Simulation summary

gas-phase reaction TiCl(NH2)3 → TiCl(NH2)2 + NH2 by a collision-limit estimate on r2SCAN-D4//PBE0-D3(BJ) (remark: not checked against measurements) -> log10 of an upper bound on the high-pressure rate constant in s⁻¹ at 200 °C -20.3, log10 of an upper bound on the high-pressure rate constant in s⁻¹ at 300 °C -13.5, log10 of an upper bound on the high-pressure rate constant in s⁻¹ at 400 °C -8.8
clean TiN(100), surface Ti atom (bonded to H and 5 N; 0.1 Å above the adsorbate-free surface's top heavy atom) beside reacted HF (split into F (on Ti) and H (on Ti)), θ = 0.86 nm⁻² by PBEsol ΔSCF on r2SCAN+rVV10 geometries (remark: its lab check passed, but had no case like this; other products may be lower) -> Ti 2p3/2 binding energy shift relative to the substrate peak 0.14 eV
ordered Hf0.5Zr0.5O2 (Pc), Sb_Hf defect, polar orthorhombic phase, Hf and Zr in alternate (001) planes, charge -2, spin 1/2, about C1 symmetry, nucleus: Sb with 5 O at 2.04 to 2.45 Å, part of the defect, 3.32 Å from the atom with the most spin by PBEsol on HSE06 geometries (remark: this charge is never the stable one; a lower, rearranged state exists) -> ¹²¹Sb nuclear quadrupole coupling constant 187 MHz, net spin within the atom's Voronoi cell 0.056 electrons
4-layer stack of MoSi2N4 in AbBcBbA BcCaCcB CaAbAaC AbBcBbA stacking, stacking notation starts at the bottom, capitals mark anions by DFT (LDA) (remark: not checked against measurements) -> VB edge position relative to E_vac on the upper side -5.136 eV, EC − E_vac,top -3.813 eV
OH-terminated amorphous SiO2 (4.1 OH nm⁻²), etch step (*O)Si(OH)3 + H2O(g) → *OH + Si(OH)4(g) (H2O breaking the last Si-O back bond; once the site has reacted with 2 H2O), scission of the 1.63 Å bond at the Si with starting Si-O bonds of 1.62, 1.63, 1.63 and 1.63 Å, in-plane cell area 1.45 nm² by r2SCAN+rVV10 (remark: one patch of a glass that a learned potential made; one site of one small amorphous model; the surface is metastable, as it has a lower form) -> highest occupied energy level of the slab relative to vacuum after the reaction step and removal of any gaseous product -7.95 eV, lowest unoccupied eigenvalue of the reacted slab, referenced to the vacuum level, with no gas-phase products present -1.71 eV, Δμ⊥ per cell (outward positive, post-step minus pre-step surface, any gas product gone) -0.09 e Å
O vacancy holding two H in amorphous In-Ga oxide (In:Ga = 1:5), at EF = E_CBM, against ½O2 and ½H2 by HISS (remark: a learned potential made the glass; not checked against measurements) -> standard deviation of the formation energy over sites, charge state +2 0.55 eV, standard deviation of the formation energy over sites, charge state 0 0.24 eV
a-ZrO2/a-Al2O3 stack, O atom (bonded to 2 Al at 1.74 to 1.77 Å with an angle of 112°; 4.7 Å into the amorphous Al2O3 from the interface) in a stack by DFT-HSE06 (remark: one small model of the interface) -> ground-state IAO charge of O -0.91 e
gaseous ZnCl(dmae), name: chloro(2-dimethylaminoethoxo)zinc by ωB97M-V//ωB97X-D3(BJ) (remark: not checked against measurements) -> VIE 9.21 eV, adiabatic IE with rearrangement upon ionization 8.23 eV, AEA 0.19 eV, anion VDE 1.48 eV
beta-silicon nitride, Ag_i defect, most stable configuration on the diffusion path by DFT-HSE06 (remark: not checked against measurements) -> relaxation volume at charge +1, Fermi level at the top of the valence band 4.1 Å^3, trace of the relaxation volume tensor for q = +1, EF at the CBM 6.3 Å^3
amorphous InGaZnO4 of low density (5.53 g/cm³), O atom (bonded to 1 In, 1 Ga and 1 Zn; 3.34 Å from the defect) at interstitial H (charge -1; as H on metal; nearest metals In at 1.8 Å, In at 2.1 Å, Zn at 2.9 Å, In at 3.4 Å and In at 3.5 Å) by DFT-r2SCAN (remark: not checked against measurements; a learned potential made the glass; usually not the lowest form at this charge; without the cell's charged background, about 0.2 eV higher per unit of positive charge; with the core hole its sign may differ) -> O 1s BE shift (initial state only) vs. mean O BE of the defect-free film -0.29 eV, change in the atom's initial-state O 1s binding energy on introducing the defect -0.20 eV
bare (110)-oriented molybdenum surface, surface Mo atom (bonded to 10 Mo, and to B of the adsorbate; level with the adsorbate-free surface's top heavy atom) beside the adsorbed product of the step BH3 → BH2* + H*, θ = 0.89 nm⁻² by r2SCAN on r2SCAN+rVV10 geometries (remark: the product may have lower forms) -> ground-state Bader charge of Mo 0.10 e, net Bader charge of the core-ionized molybdenum atom, core-hole charge included -0.34 e
gaseous NiHF by r2SCAN-D4//PBE0-D3(BJ) -> EBS − ET (broken-symmetry singlet vs triplet) 57.4 kJ/mol
two-Si-backed N dangling-bond trap near the Si3N4-on-Si(001) interface, 3.5 Å into the amorphous Si3N4 from interface 2, total charge 0, reaction: N• + H2 → N-H + H by LC-ωPBE (remark: one path at one site in one model; the released atom ends up bonded, not free; not checked against measurements) -> E(separated products) − E(separated reactants) -0.48 eV
wz-CoO(0001) with 5.7 bridging OH nm⁻², as a model of the native oxide on cobalt, reaction OH* + aniline → NHPh* + H2O, A = 1.40 nm² per cell by r2SCAN+rVV10 (remark: this method missed its lab check on barriers) -> energy of the transition state with respect to the separated reactants -0.79 eV
amorphous In-Ga-Zn oxide (In:Ga:Zn = 3:1:1), O atom (bonded to 3 In and 1 Ga; 2.98 Å from the defect) at an O vacancy holding two H (charge 0; as two H on metals; the missing O was bonded to 2 In and 2 Zn; nearest metals Zn at 1.9 Å, In at 2.2 Å, Zn at 2.5 Å, In at 2.5 Å and Zn at 3.0 Å) by HSE06 on r2SCAN geometries (remark: such values missed their lab check; a learned potential made the glass) -> ¹⁷O C_Q -1.60 MHz
Ti (P63/mmc), O trapped at a vacancy, vacancies in equilibrium, under 1 bar of O2, if no compound forms by PBEsol on rescaled r2SCAN geometries (remark: not checked against measurements; a site further from the vacancy may bind it more; beyond the dilute limit, so only a formal value) -> log₁₀ solubility of O (O/host atomic ratio) at 100 °C 44.2, log₁₀ solubility of O (O/host atomic ratio) at 400 °C 22.8, log₁₀ solubility of O (O/host atomic ratio) at 800 °C 12.9
Zr2Ni2Sn (P4/mbm) by DFT-PBEsol (remark: not checked against measurements; the phonons aren't converged; the lattice has imaginary phonons at 295 K in one or more functionals) -> product of bulk resistivity and electron mean free path for current along a, with constant mean free path 28.8 ×10⁻¹⁶ Ω m², ρλ along the c axis at constant λ 8.28 ×10⁻¹⁶ Ω m², directionally averaged resistivity–mean free path product, constant-λ approximation 15.8 ×10⁻¹⁶ Ω m²
otherwise H-covered Si(110), band of the bend of SiH bonded to three Si (2 modes per cell) at the reacting site after the step NH3(g) → NH2* + H* (at two bonded surface atoms (bare Si and bare Si)), 1.3 nm² cell by DFT-PBEsol (remark: not checked against measurements; the product may have lower forms; rough, from few k-points) -> IR intensity per cell summed over both in-plane directions 490 km/mol
the gas-phase ion-pair formation e⁻ + MoCp2(OMe)2 → MoCp2(OMe)⁺ + OCH3⁻ + e⁻ by PBE0-D3(BJ)//ωB97X-D3(BJ) (remark: not checked against measurements) -> reaction threshold energy from thermochemistry at 0 K 6.32 eV
V_O + 2 F near the amorphous SiO2/amorphous InGaZnO4 interface, model 2, 1.7 angstroms inside the SiO2 (amorphous) from interface 1 by DFT-HSE06 (remark: one site in one model; shallow levels aren't counted) -> lowest-formation-energy charge state across the whole amorphous InGaZnO4 band gap 0.00 e
freestanding (101)-oriented tetragonal ZrO2 (P42/nmc) thin film with a thickness of 6 cation layers, indexed on a 3.6 × 3.6 × 5.2 Å cell, 1×2 cell, bare, doped with 2 Y for Zr and 1 O vacancy per 91 Å² cell, dopants in the second cation layer by LDA on r2SCAN+rVV10 geometries (remark: the same calculation in r2SCAN+rVV10 missed its lab check) -> dopant segregation energy E_seg referenced to the film's middle layers (negative when segregation is favoured) -0.634 eV per Y
Ge(CF3)(g) dissociating to Ge(g) and CF3(g) by B2GP-PLYP-D3(BJ)//ωB97X-D3(BJ) (remark: not checked against measurements; an atom's spin-orbit lowering may be too small) -> 0 K bond dissociation energy 2.54 eV
wurtzite beryllium oxide, vacancy on the Be sublattice, charge state -2, free-carrier scattering neglected, directionally averaged by HSE06 (partly with r2SCAN force constants) + T-matrix and Boltzmann transport (remark: the same calculation in r2SCAN missed its lab check on dopants that give free carriers; the defect's scattering is probably a little low; a lower structure may have been missed; this charge state may not be the stable one) -> defect density threshold for 10% suppression of κph at room temperature 8.4e+18 per cm³, defect density threshold for 50% suppression of κph at room temperature 1e+20 per cm³
O interstitial in a stack of monoclinic HfO2(010) between two TiN(001) electrodes with 7.5 more O per nm², 2.4 angstrom beneath interface no. 1 within the electrode, 9.4×10¹³ per square centimetre by LAK (remark: one site in one model; the defect moves or rebonds away from this site; includes a wider rearrangement of the stack; not checked against measurements) -> formation energy at the metal gate Fermi level, chemical potential from O2 molecules -0.58 eV
molybdenite (molybdenum disulfide) (P6_3/mmc), V_S-V_S complex, 2H polytype, at the measured lattice, charge 0, atom: S with 3 Mo at 2.38 to 2.44 Å, 3.1 Å from the defect by PBEsol ΔSCF on r2SCAN geometries (remark: such values missed their lab check, which had only other elements) -> ΔEB(S 2p) relative to the perfect crystal 0.06 eV
ZrF6²⁻ ion in water solution, singlet with an octahedral ligand arrangement by ωB97M-V/SMD//B3LYP-D4 with no outer waters -> Zr charge in Knizia's intrinsic atomic orbital scheme 1.86 e, average intrinsic atomic orbital (IAO) charge per F ligand -0.64 e
nickel disilicide (Fm-3m), self-supporting film (orientation (111), thickness 4.04 nm), 39 atomic layers thick, Si surface and Ni subsurface layers on each side, 0.78 Å apart before relaxation by RPBE on rescaled r2SCAN geometries (remark: this method missed its lab check on elements' work functions) -> work function 4.49 eV
wurtzite GaN (P63mc), interstitial N, charge +2, spin 1/2, about C1 symmetry, nucleus: Ga with 4 N at 1.89 to 2.05 Å, 2.77 Å from the atom with the most spin by r2SCAN on HSE06 geometries -> ⁶⁹Ga nuclear quadrupole coupling eQV_zz/h 65.6 MHz, net spin within the atom's Voronoi cell 0.035 electrons
M-phase (P21/c) ZrO2 (001) film with 6 layers of metal ions and vacuum on both sides, with 2 adsorbed NH3 per face in a 27 Å² surface unit cell by HSE06 on r2SCAN+rVV10 geometries (remark: not checked against measurements; sensitive to the arrangement of H) -> magnitude of the vacuum-level step across the film 0.00 eV, ionization energy shift with respect to the bare film (referenced to the bulk band edge, average of both faces) -3.01 eV
antipolar orthorhombic (Pbca) HfO2 with Ba on 6.25% of the cation sites and compensating vacancies on 3.12% of the O sites, stress-free, one quasi-random Hf30Ba2O62 cell by DFT-r2SCAN (remark: not checked against measurements) -> calculated energy gap (counting any defect levels) 4.6 eV
gas-phase EI fragmentation SnCl3(NCO) + e⁻ → [SnCl2(NCO)]⁺ + Cl + 2e⁻ by ωB97M-V//ωB97X-D3(BJ) (remark: not checked against measurements) -> reaction threshold energy from thermochemistry at 0 K 12.21 eV
dehydrogenation of Hacac* to acac* and H* over Ru(10-11), Hacac: acetylacetone (enol), acac: acetylacetonate by harmonic transition-state theory on optB88-vdW//rev-vdW-DF2 (remark: the same calculation in rev-vdW-DF2 missed its lab check on barriers) -> log10 of the forward rate coefficient in s⁻¹ at 200 °C 7.5, log10 of the forward rate coefficient in s⁻¹ at 300 °C 8.5, log10 of the forward rate coefficient in s⁻¹ at 400 °C 9.2, log10 of the reverse reaction rate per site in s⁻¹ at unit coverages and 300 °C 0.8, log10 of the reactive sticking coefficient at 300 °C 0.0